DFT results

[DFT-r2SCAN] Cd2AgPd (space group P4/mmm, No. 123): atomic volume = 17.8 Å3/atom
[r2SCAN+rVV10] W2Ti3O11Cl2 (space group P1, No. 1): ρ = 4.89 g cm⁻³, decomposition energy ΔEd (compound minus competing phases) = 104 meV per atom, cohesive energy per atom = 6.25 eV/atom, DOS at EF = 0.12 per eV per atom
[DFT-HSE06] ferric oxide (space group P-3m1, No. 164): enthalpy of formation = -1.71 eV/atom [lab value: Fe2O3 (trigonal, R-3c): formation enthalpy -822.2 kJ/mol (293 K)]
[DFT-r2SCAN] BaNaI3 (space group Cmcm, No. 63): atomic volume = 40.4 Å3/atom
[DFT-r2SCAN] Pt4La7As6 (space group R-3m, No. 166) (remark: the magnetic order is undecided): maximum magnetic moment on an individual atom = 0.13 Bohr magnetons, magnetic polarization J = 0.01 T, magnitude of the spin polarisation of the Fermi-level density of states = 10 %, E(lowest non-FM order) − E(FM) = 2 meV per magnetic atom
[r2SCAN+U+rVV10] CrMnI4 (space group P21212, No. 18): net magnetic moment μ = 0.00 Bohr magnetons per atom
[DFT-r2SCAN] EuO2H2I (space group P21/m, No. 11) (remark: the magnetic order is undecided): maximum magnetic moment on an individual atom = 6.19 Bohr magnetons, magnetic polarization J = 0.79 T, magnitude of the spin polarisation of the Fermi-level density of states = 77 %, E(lowest non-FM order) − E(FM) = 1 meV per magnetic atom
[DFT-r2SCAN] InNa5O4 (space group Pmmn, No. 59): ρ = 3.21 g cm⁻³, decomposition energy ΔEd (compound minus competing phases) = 6 meV per atom, cohesive energy per atom = 3.48 eV/atom
[rev-vdW-DF2] TbHCl2 (space group P63/mmc, No. 194): atomic volume = 19.6 Å3/atom
[DFT-r2SCAN] SrMo2O7 (space group C2/c): atomic volume = 17.6 Å3/atom
[DFT-r2SCAN] LaScSb (space group I4/mmm), no spin: enthalpy of formation = -1.01 eV/atom
[r2SCAN+U+V] CoMgF6 (space group R-3, No. 148), element: Co: average linear-response Hubbard U (r2SCAN) = 5.72 eV, metal–ligand ⟨V⟩ (LR, r2SCAN) = 0.92 eV